Simulation summary

Formula  Space group  System  Functional  Remark  Surface energy σ [J m⁻²]  lab value
SrSnS₂(100) slab  Pmn2₁  thickness t = 4.1 Å  GGA-PBEsol  -  0.46  -
epsilon-indium sulfide(101̄0) slab  -  thickness t = 5.7 Å  r2SCAN+D4  -  0.50  -
lithium zinc phosphate(100) slab  I4̄  thickness t = 4.7 Å  vdW-DF3-opt1  doubtful: it includes the strain energy of another functional's geometry  0.77  -
YHOS(010) slab  P2₁/m  thickness t = 7.7 Å  GGA-PBEsol  -  0.76  -
Ca₃PdIn₃Sn₂(101̄0) slab  P6̄2m  thickness t = 13.1 Å  r2SCAN+D3(BJ)-ATM  -  0.92  -
Sc4Zr5  I4/mmm  (100) surface, 9.5 Å film  r²SCAN  -  1.64  -
Pb₂CdSTe₂(112̄0) slab  P3̄m1  thickness t = 4.3 Å  PET-MAD-S 1.6 (machine-learned potential)  -  0.13  -
Sc₂Rh₄ZnSn(101̄0) slab  R3̄m  thickness t = 6.4 Å  r2SCAN+rVV10  -  2.23  -
ScAuAg(100) slab  P4/nmm  thickness t = 8.8 Å  HSE  doubtful: it includes the strain energy of another functional's geometry  1.59  -
thallium chloride(001) slab  Fm3̄m  thickness t = 12.7 Å  LDA  doubtful: it includes the strain energy of another functional's geometry  0.13  -
Ag₂Al(001) slab  C2/c  thickness t = 11.5 Å  r2SCAN+SOC  doubtful: it includes the strain energy of another functional's geometry  0.89  -
zinc-blende aluminum arsenide(110) slab  F4̄3m  thickness t = 12.1 Å  PBEsol+SOC  doubtful: it includes the strain energy of another functional's geometry  0.82  -
Hf4NiSn  P4/mcc  (101) surface, 6.3 Å film  vdW-DF3-opt2  doubtful: it includes the strain energy of another functional's geometry  1.79  -
SrCa₂Al(110) slab  P4mm  thickness t = 8.2 Å  GGA-PBEsol  -  0.57  -
La₂AsBi(101̄0) slab  R3̄m  thickness t = 7.7 Å  r²SCAN  -  1.13  -
YSc₂CuAl₃Ge₂(010) slab  Amm2  thickness t = 11.8 Å  GGA-PBEsol  -  1.33  -
MgCd3Se3Te  P3m1  (11-20) surface, 6.5 Å film  r²SCAN  -  0.35  -
Zr₂In(001) slab  C2/m  thickness t = 13.8 Å  SOGGA  doubtful: it includes the strain energy of another functional's geometry  1.69  -
NbRuCu  I4mm  (110) surface, 9.1 Å film  r2SCAN+D3(BJ)-ATM  -  2.41  -
BaSr₂CaSb₂O(100) slab  I4mm  thickness t = 7.4 Å  MACE-MPA-0 (machine-learned potential)  -  0.57  -
ScPt₅Zn₄(110) slab  P4/mmm  thickness t = 6.1 Å  HSE  doubtful: it includes the strain energy of another functional's geometry  1.54  -
Sc₃Ru₂Pt(110) slab  P4/mmm  thickness t = 9.1 Å  r²SCAN  -  1.96  -
hexagonal Ni₃In(0001) slab  -  thickness t = 6.2 Å  r²SCAN  -  1.59  -
tetragonal triuranium silicide(101) slab  -  thickness t = 4.8 Å  GGA-PBEsol  -  1.90  -
palladium(311) slab  Fm3̄m  thickness t = 5.8 Å  r2SCAN+SOC  doubtful: it includes the strain energy of another functional's geometry  1.81  Pd (fcc, Fm-3m): mean surface energy 2.1 J/m²
Sc2N  R-3m  (11-20) surface, 4.8 Å film  SevenNet-0 (machine-learned potential)  -  1.68  -
Zr₂TiCu(110) slab  P4/mmm  thickness t = 10.8 Å  r²SCAN  -  1.75  -
Cs2NbSeCl5  I4mm  (100) surface, 10.9 Å film  HSE12  doubtful: it includes the strain energy of another functional's geometry  0.08  -
CaCu4Zn2  I4/mmm  (101) surface, 3.9 Å film  WC  doubtful: it includes the strain energy of another functional's geometry  1.80  -
Y₂ScGa₆(101̄0) slab  P6/mmm  thickness t = 12.7 Å  GGA-PBEsol  -  1.25  -
Li₂AgAsS₄(100) slab  I4̄2m  thickness t = 8.3 Å  r²SCAN  -  0.54  -
NaTbS2  R-3m  (11-20) surface, 4.0 Å film  GGA-PBEsol  -  0.75  -